Computed values

B2 MgAu (space group #221); PBE; B0: 82 GPa
CsTlCl3 (space group #225); r2SCAN+rVV10; B0: 23 GPa
Y2NiAl4Ge2 (space group I4/mmm); r2SCAN; B0: 97 GPa
CeIrPtB2 (space group Fdd2); PBE; B0: 172 GPa
LaCr2Si2C (space group P4/mmm); r2SCAN; B0: 142 GPa
RbP2N3S (space group Pma2); r2SCAN+rVV10; B0: 59 GPa
HfMo (space group #129); PBE; B0: 151 GPa
ScV2B6 (space group #166); r2SCAN; B0: 254 GPa